(100) RhZn8 surface in No. 139, 8.2 Å thick film by LDA -> work function 4.21 eV
Sc3Ta2NbC6, slab model of the (010) surface, t_film ≈ 14 Å, surface ∥ parent {11-20}_hex, Hf replacing the outermost Sc by LDA -> work function 3.96 eV
(101) Ta4IrCo surface in No. 124, 9.8 Å thick film by r2SCAN -> work function 4.46 eV
(0001) HfPd3 surface in No. 166, 18.3 Å thick film by PBEsol (remark: doubtful) -> work function 4.93 eV